Simulation summary

Compound, Symmetry, Theory, Remark, Formation energy [eV per atom], measured
Be2SiGeP3Sb, P1, HSE06, -, -0.25, -
AlIn2AuO6, P-1, PBEsol, -, -1.56, -
Ni3Au2Bi, P-6m2, HSE06, -, 0.16, -
Ru2CO, R3m, revTPSS, -, 0.18, -
niobium vanadium phosphide Nb3VP4, P3m1, RPA@r2SCAN, doubtful: it includes the strain energy of another functional's geometry, -0.79, -
intermetallic LaTi2CoIr, Cmcm, PET-OMat-S (machine-learned potential), -, -0.53, -
beta-Al2TiO5, Cmcm, r2SCAN+D3(BJ), -, -3.32, formation enthalpy -2625.5 kJ/mol (298 K)
Al2Ga2Sb3As, P3m1, r2SCAN+SOC, doubtful: it includes the strain energy of another functional's geometry, -0.29, -
intermetallic ScIrNiIn, F-43m, PBEsol, -, -0.53, -
KRb3Cl4F4, Amm2, MS0, -, -1.89, -
magnesium sulfide Mg6S5, C2/m, PBEsol, -, -1.25, -
tantalum molybdenum silicide Ta3MoSi2, Cmmm, PBEsol, -, -0.27, -
lithium cadmium zinc arsenide Li2CdZnAs2, R3m, PBEsol, -, -0.47, -
ordered PbGe0.25Sn0.75, P-43m, PBEsol, -, 0.22, -
Hf3TiC4, Pm-3m, LDA, -, -0.94, -
copper aluminum sulfide CuAlS2, P42/m, r2SCAN+D4, -, -0.84, -